With r²SCAN+rVV10, we obtain for Cs2SnSe3 (C2/m) (at 300 K) a median speed (heat carriers along the worst direction) of 0.75 km/s and a median lifetime (heat carriers along the worst direction) of 2.8 ps.
With r²SCAN+rVV10, we obtain for PtSnS4 (P2/m) (at 600 K) a median speed (heat carriers along the best direction) of 2.8 km/s and a median lifetime (heat carriers along the best direction) of 13 ps.
Calculations on NaP$_2$ (C2/m, #12) (at 600 K) with r2SCAN yield a median speed (heat carriers along the best direction) of 2.7 km/s and a median lifetime (heat carriers along the best direction) of 0.88 ps.
Calculations on Tb2Te4O11 (C2/c) (at 600 K) with r2SCAN yield a median speed (heat carriers along the worst direction) of 1.5 km/s and a median lifetime (heat carriers along the worst direction) of 5.9 ps.
With r2SCAN, we obtain for Tl$_3$AsO$_4$ (P6$_3$, #173) (at 300 K) a median speed (heat carriers along the worst direction) of 0.79 km/s and a median lifetime (heat carriers along the worst direction) of 14 ps.
Calculations on Bi$_2$LaO$_4$I (P4/mmm, #123) (at 300 K) with r2SCAN yield a median speed (heat carriers along the worst direction) of 1.7 km/s and a median lifetime (heat carriers along the worst direction) of 32 ps.
Calculations on PtK$_2$C$_2$ (P$\bar{3}$m1, #164) (at 300 K) with r2SCAN yield a median speed (heat carriers along the worst direction) of 1.3 km/s and a median lifetime (heat carriers along the worst direction) of 16 ps.
Calculations on SnP$_2$S$_6$ (R3, #146) (at 600 K) with r²SCAN+rVV10 yield a median speed (heat carriers along the worst direction) of 1.7 km/s and a median lifetime (heat carriers along the worst direction) of 16 ps.
Calculations on Mg2P2Se6 (R-3) (at 600 K) with r²SCAN+rVV10 yield a median speed (heat carriers along the best direction) of 2.1 km/s and a median lifetime (heat carriers along the best direction) of 7.9 ps.
Calculations on MgSe (P6$_3$/m, #176) (at 300 K) with r²SCAN+rVV10 yield a median speed (heat carriers along the best direction) of 1.5 km/s and a median lifetime (heat carriers along the best direction) of 15 ps.
With r2SCAN, we obtain for LaZn3As3 (Pnma) (at 300 K) a median speed (heat carriers along the worst direction) of 1.7 km/s and a median lifetime (heat carriers along the worst direction) of 10 ps.
With r2SCAN, we obtain for RuMgO$_4$ (P2/c, #13) (at 600 K) a median speed (heat carriers along the best direction) of 2.7 km/s and a median lifetime (heat carriers along the best direction) of 2.3 ps.
Calculations on Ti$_2$ZnLa$_2$O$_8$ (P$\bar{4}$m2, #115) (at 300 K) with r2SCAN yield a median speed (heat carriers along the best direction) of 2.5 km/s and a median lifetime (heat carriers along the best direction) of 7.4 ps.
With r²SCAN+rVV10, we obtain for USb$_2$O$_6$ (C2/m, #12) (at 300 K) a median speed (heat carriers along the best direction) of 2.1 km/s and a median lifetime (heat carriers along the best direction) of 6.8 ps.
With r2SCAN, we obtain for WCu$_2$O$_5$ (C2/m, #12) (at 300 K) a median speed (heat carriers along the worst direction) of 1.6 km/s and a median lifetime (heat carriers along the worst direction) of 6.5 ps.
With r2SCAN, we obtain for BaGeSi$_3$O$_9$ (P$\bar{6}$c2, #188) (at 300 K) a median speed (heat carriers along the worst direction) of 2.1 km/s and a median lifetime (heat carriers along the worst direction) of 11 ps.
Calculations on Ga$_2$BiSe$_4$ (P4/nnc, #126) (at 600 K) with r²SCAN+rVV10 yield a median speed (heat carriers along the worst direction) of 1.2 km/s and a median lifetime (heat carriers along the worst direction) of 25 ps.
With r2SCAN, we obtain for AgCuGaF6 (C2/c) (at 300 K) a median speed (heat carriers along the best direction) of 1.3 km/s and a median lifetime (heat carriers along the best direction) of 2.7 ps.
With r²SCAN+rVV10, we obtain for GeSeS (P2$_1$/c, #14) (at 600 K) a median speed (heat carriers along the best direction) of 1.5 km/s and a median lifetime (heat carriers along the best direction) of 7.4 ps.
With r²SCAN+rVV10, we obtain for MnRb$_2$P$_2$S$_6$ (P2$_1$/c, #14) (at 300 K) a median speed (heat carriers along the best direction) of 1.7 km/s and a median lifetime (heat carriers along the best direction) of 1.8 ps.
Calculations on Mo$_3$VSe$_8$ (P$\bar{6}$m2, #187) (at 300 K) with r²SCAN+rVV10 yield a median speed (heat carriers along the worst direction) of 1.6 km/s and a median lifetime (heat carriers along the worst direction) of 84 ps.
With r2SCAN, we obtain for tetragonal CuMgO2 (I4_1/amd) (at T = 300 K) a median speed (heat carriers along the best direction) of 3.2 km/s and a median lifetime (heat carriers along the best direction) of 16 ps.
With r²SCAN+rVV10, we obtain for LaZnAsSe (R-3m) (at 300 K) a median speed (heat carriers along the best direction) of 1.5 km/s and a median lifetime (heat carriers along the best direction) of 13 ps.
With r²SCAN+U, we obtain for MnP$_2$O$_7$ (P$\bar{1}$, #2) (at 300 K) a median speed (heat carriers along the best direction) of 3.0 km/s and a median lifetime (heat carriers along the best direction) of 7.4 ps.